monoclinic Li2BrI (0 1 0) in Cm, 10.8 Å thick film; PBEsol; surface energy: 0.2 J/m2
orthorhombic Ge<sub>8</sub>Si<sub>3</sub>Sn in Pmm2, neutral silicon vacancy defect (site 2 of 3), 24-atom cell, from the pure elements; optB88-vdW; formation energy: 2.4 eV
monoclinic AgCaS<sub>3</sub>Y in P2<sub>1</sub>/m, (100) surface, 7.3 Å film; LDA; computed smallest direct gap: 0.643 eV
V4Mo3Fe in P4/mmm, neutral Fe-on-Mo antisite (8-fold site), 32-atom cell, from the pure elements; r2SCAN (remark: doubtful); formation energy: 0.4 eV
monoclinic AsGa<sub>8</sub>Sb<sub>7</sub> in P2, neutral arsenic antisite on the gallium site (site 2 of 4), 32-atom cell; r2SCAN; mean outward shift of the defect site's first shell of neighbours: 0.127 Å; largest shift of a host atom: 0.128 Å
orthorhombic potassium metaniobate in Amm2, tin-for-niobium substitution, 1 in 8; HSE06; computed widest gap near the Fermi level: 3.370 eV; computed gap between filled and empty levels: 0.000 eV; largest spin moment on one atom: 0.073 μB
CrPdAg2 in P4/mmm; HSE06; elastic constant C13: 84.94 GPa; elastic constant C33: 136.7 GPa; elastic constant C44: 58.72 GPa; largest spin moment on one atom: 4.159 μB; Poisson's ratio (Hill average): 0.327; longitudinal speed of sound in a polycrystal: 4.098 km/s
orthorhombic AuNbRu in Cmcm, (100) surface, 9.2 Å film; r2SCAN+SOC (remark: doubtful: it includes the strain energy of another functional's geometry); surface energy: 2.2 J/m2
Ga2BAs3 in I-4m2, (100) surface, 9.4 Å film; HISS; electron affinity: 4.3 eV
trigonal CsF<sub>6</sub>LiTi in P312, (11-20) surface, 10.6 Å film; MS-B86bl; electron affinity: 3.7 eV
monoclinic CN<sub>2</sub>Nb<sub>3</sub> in P2<sub>1</sub>, arsenic-for-nitrogen substitution (site 1 of 2), 1 in 8; LDA; density of states within about 0.4 eV of the Fermi level: 0.386 states/eV per atom
orthorhombic copper zinc silicon selenide in Pmn2<sub>1</sub>, iron-for-zinc substitution, 1 in 4; r2SCAN+rVV10 (remark: doubtful: it includes the strain energy of another functional's geometry); substitution energy: 1.0 eV